First-principles data

formula & space group & functional & result \\
\hline
MoPt2Au & P4/mmm & r²SCAN & interband ε2 (3 eV) 17; interband ε2 (5 eV) 8.1 \\
CuSc$_4$C$_2$Sb & P-6m2 & r²SCAN & interband ε2 (0.5 eV) 34; interband ε2 (0.75 eV) 27; interband ε2 (1 eV) 18; interband ε2 (1.25 eV) 17; interband ε2 (1.5 eV) 12; interband ε2 (2 eV) 15 \\
PtIrMo & Imm2 & r²SCAN & interband ε2 (3 eV) 32; interband ε2 (5 eV) 9.7 \\
BaRh6Bi4 & P-6m2 & r²SCAN & interband ε2 (0.5 eV) 43; interband ε2 (0.75 eV) 35; interband ε2 (1 eV) 29; interband ε2 (1.25 eV) 32; interband ε2 (1.5 eV) 26; interband ε2 (2 eV) 23 \\